* freestanding (101)-oriented tetragonal HfO2 (P42/nmc) thin film with a thickness of 6 cation layers, indexed on a 3.6 × 3.6 × 5.2 Å cell, bare, doped with 2 In for Hf and 1 O vacancy per 45 Å² cell, dopants in the middle layers: LDA on r2SCAN+rVV10 geometries (remark: not checked against measurements; the doped film is only metastable) solution energy (taking up bixbyite In2O3 and giving off monoclinic HfO2) 0.959 eV per In, magnitude of the change on doping in the vacuum-level step 0.58 eV